DFT (PBEsol) gives ZrTaC2 [P4/mmm] a resistivity times mean free path, ρλ (in the basal plane) of 10.16 10⁻¹⁶ Ω m² and a resistivity times mean free path, ρλ (along c) of 9.295 10⁻¹⁶ Ω m².
DFT (PBEsol) gives TiTaC2 [R-3m] a resistivity times mean free path, ρλ (in the basal plane) of 9.506 10⁻¹⁶ Ω m² and a resistivity times mean free path, ρλ (along c) of 9.130 10⁻¹⁶ Ω m².